Computed values

r2SCAN meta-GGA predicts that defect chalcopyrite Al2HgTe4 has a high-frequency dielectric constant of 8.28. HSE06 hybrid DFT gives Pb2BaF6 (Immm) a high-frequency dielectric constant of 2.72, a lowest optic-mode frequency ω_opt,min of 28 cm⁻¹ and a frequency of the highest phonon mode of 331 cm⁻¹. r2SCAN meta-GGA gives SnCdTl2Se4 (I-42m) a high-frequency dielectric constant of 8.11, a lowest optical phonon frequency at Γ of 19 cm⁻¹ and a frequency of the highest phonon mode of 248 cm⁻¹. r2SCAN meta-GGA gives TlBr3 (R-3m) a high-frequency dielectric constant of 6.53.